1. monoclinic Cu₂Te (space group #12): r2SCAN+rVV10+SOC formation energy 0.0 eV/atom; vs expt.: Cu2Te (phase not stated): formation enthalpy = -10 kcal/mol, or -0.145 eV/atom (298 K)
2. monoclinic HfZrSeS₅ (space group #6): MACE-MPA-0 (machine-learned potential) (remark: doubtful: it includes the strain energy of another functional's geometry) formation energy -1.2 eV/atom
3. monoclinic ScAl₂Ga₂N₅ (space group #5): r2SCAN formation energy -1.3 eV/atom
4. monoclinic K₂MgZrSe₃S (space group #12), C2/m ordering, 50% unlike pairs: SCAN+rVV10 (remark: doubtful: it includes the strain energy of another functional's geometry) formation energy -1.6 eV/atom
5. tetragonal YPt₂Ge₂ (space group #139): AM05 (remark: doubtful: it includes the strain energy of another functional's geometry) formation energy -0.8 eV/atom
6. Sc2NiInO6 (space group R3): r2SCAN formation energy -2.6 eV/atom
7. BeMg2Se2Te (space group P3m1): HSE06 formation energy -1.1 eV/atom
8. MoCu3Al6 (space group P3m1): r2SCAN formation energy -0.1 eV/atom
9. triclinic C₁₂H₁₂Br₂Cl₂AgN₂ (space group #2): r2SCAN+D4 (remark: doubtful: it includes the strain energy of another functional's geometry) formation energy -0.1 eV/atom
10. trigonal Mg₂SnO₄ (space group #164): SCAN (remark: doubtful: it includes the strain energy of another functional's geometry) formation energy -2.3 eV/atom
11. rhombohedral Sn₃S₂SeTe₃ (space group #146): HSE06+D3(BJ) (remark: doubtful: it includes the strain energy of another functional's geometry) formation energy -0.3 eV/atom
12. PtNi2CuGa4 (space group P4mm): LDA (remark: doubtful: it includes the strain energy of another functional's geometry) formation energy -0.3 eV/atom